Simulation summary

[r2SCAN meta-GGA] Zr3TaN4 (Pm-3m): V/N = 11.7 Å^3/atom
[r2SCAN+rVV10] Pt2Sn (P4/mmm): magnetic moment = 0.00 μB per atom
[HSE06 hybrid DFT] Na3Y4AgSe4S4 (Cm): computed SOC-corrected band gap = 2.58 eV
[r2SCAN+rVV10] (11-20)-oriented InPaO3 surface (R3m): E_vac − E_VBM = 4.86 eV